First-principles data

Sc6Sn2O in P-3m1; r2SCAN; formation energy from the elements: -1.16 eV/atom
AlNi$_5$Se$_2$ in I4/mmm, no. 139; LDA; formation energy from the elements: -0.44 eV/atom
CoTiN2 in P3m1; HSE06 (remark: doubtful: it includes the strain energy of another functional's geometry); formation energy from the elements: -0.54 eV/atom
Ge$_2$HfO$_8$Zr in Pm, no. 6; PBEsol; formation energy from the elements: -2.59 eV/atom
CuHfZr in P4/mmm, no. 123; r2SCAN; formation energy from the elements: -0.15 eV/atom
Pd$_2$Se in P6$_3$/mmc, no. 194; LDA (remark: doubtful: it includes the strain energy of another functional's geometry); formation energy from the elements: -0.11 eV/atom
Mn$_5$Pd in Amm2, no. 38; SevenNet-0 (machine-learned potential); formation energy from the elements: 0.07 eV/atom
ZrNb2SiC4 in R3m; PET-OMat-S (machine-learned potential); formation energy from the elements: -0.24 eV/atom
Cl$_6$NiSn in R$\bar{3}$, no. 148; r2SCAN; formation energy from the elements: -1.00 eV/atom
CaInSi$_2$Zn in I$\bar{4}$m2, no. 119; mBEEF; formation energy from the elements: -0.05 eV/atom
Nb$_5$S$_2$ in I4/mmm, no. 139; LDA (remark: doubtful: it includes the strain energy of another functional's geometry); formation energy from the elements: -0.71 eV/atom
Cu2Au3Sb in Cmmm; r2SCAN; formation energy from the elements: 0.09 eV/atom
Co$_4$Cu$_5$Ni in P2/m, no. 10; PET-OMat-S (machine-learned potential); formation energy from the elements: 0.15 eV/atom
AgCuNiO$_2$ in Pnma, no. 62; PBE+U; formation energy from the elements: -0.45 eV/atom
NTi in P$\bar{6}$m2, no. 187; r2SCAN; formation energy from the elements: -1.64 eV/atom; vs expt.: NTi (cubic, Fm-3m): formation enthalpy -338 kJ/mol (298 K)
Mg3Ag2P2Te in P4/mmm; SCAN (remark: doubtful: it includes the strain energy of another functional's geometry); formation energy from the elements: -0.35 eV/atom
La2Rh in R-3m; PBEsol; formation energy from the elements: -0.48 eV/atom
CHf$_3$N$_2$Nb in Imm2, no. 44; PET-OMAD-S (machine-learned potential); formation energy from the elements: -1.32 eV/atom
AlFeSi in C2/m, no. 12; MACE-MPA-0 (machine-learned potential); formation energy from the elements: -0.31 eV/atom
C$_5$Ta$_4$Ti in R$\bar{3}$m, no. 166; vdW-DF3-opt1; formation energy from the elements: -0.79 eV/atom
AlIn$_2$N$_6$Sc$_3$ in Pm, no. 6; LDA (remark: doubtful: it includes the strain energy of another functional's geometry); formation energy from the elements: -1.32 eV/atom
BrPoSb in P3m1, no. 156; RPA@r²SCAN; formation energy from the elements: -0.40 eV/atom
Ag$_3$C$_6$CdKN$_6$ in P312, no. 149; PBEsol; formation energy from the elements: 0.29 eV/atom
CuCdAlSe3 in Cm; SevenNet-l3i5 (machine-learned potential); formation energy from the elements: -0.62 eV/atom